First-principles data

rhombohedral ScFe6Ge4 (No. 166), parallel (FM) spin order / HSE / theoretical band gap 0.00 eV
rhombohedral GeBi2Te4 (No. 166), -2.4% [11-20] uniaxial strain / r2SCAN+rVV10 / theoretical band gap 0.76 eV; vs measured: unstrained GeBi2Te4 (R-3m): band gap 0.18 eV
tetragonal Sc5YN6 (No. 123) / r²SCAN / theoretical band gap 0.32 eV
trigonal HfZrGeSe6 (No. 156) / HSE / theoretical band gap 0.00 eV